Calculated properties

Task: estimate the r²SCAN on HSE06 geometries result for a substitutional O impurity at the N site complexed with a substitutional Zr impurity at the Al site in wurtzite AlN [P63mc, no. 186] (charge 0, spin 1, about Cs symmetry, nucleus: Al with 4 N at 1.85 to 1.90 Å, 3.33 Å from the atom with the most spin) (remark: the ground state is unsure).
Answer: ²⁷Al CQ -3.02 MHz and spin density integrated over the atom's Voronoi cell 0.011 electrons